DFT results

Task: estimate the r2SCAN+rVV10 result for the etch reaction NiO(s) + 2 HCl(g) + PMe3(g) → NiCl2(PMe3)(g) + H2O(g) of bulk NiO in Fm-3m (remark: a structure isn't fully relaxed; another spin state is close in energy).
Answer: energy of the overall reaction per atom removed -0.62 eV

Task: estimate the optB88-vdW//rev-vdW-DF2 result for the surface reaction of adsorbed ZrCl₄ with adsorbed H, giving adsorbed ZrCl₃ and HCl, on the Al-terminated (110) face of D0₂₃-type ZrAl₃ (remark: this method puts whole depositions too far uphill).
Answer: ΔE_r (each adsorbed species calculated separately) 2.37 eV

Q: What does DFT-PBEsol give for Sb segregated to the Σ3(110) twist grain boundary of bcc Mo (A = 0.84 nm² per solute) (remark: only its sign in r2SCAN was checked against measurements)?
A: The solute-induced change in the work of separation per solute atom in the Rice-Wang model, lowest-energy site on either fracture surface (negative = embrittling) is -2.47 eV.

Task: estimate the rev-vdW-DF2 result for C₂H₅-precovered (5.7 nm⁻²), Al-terminated Al₃Ti(110) with adsorbed TiBr₄ (surface cell area 1.4 nm²) (remark: this method missed its lab check on clean surfaces).
Answer: E_ads (negative if bound) -0.39 eV